Simulation summary

[r²SCAN, from the optical spectrum] Ba2SnSbO6 [No. 225]: conduction-electron plasma energy = 3.66 eV